amorphous InGaZnO4 of low density (5.24 g/cm³), O atom (bonded to 1 In and 2 Ga; 3.85 Å from the defect) at an O vacancy holding one H (charge +1; as H on metal; the missing O was bonded to 2 Ga and 2 Zn; nearest metals Ga at 1.8 Å, Ga at 1.9 Å, Zn at 2.6 Å, Zn at 3.3 Å and Zn at 3.6 Å) by r²SCAN (remark: such values missed their lab check; a learned potential made the glass) → ¹⁷O quadrupolar coupling constant C_Q 5.11 MHz, asymmetry parameter of the nuclear quadrupole interaction 0.18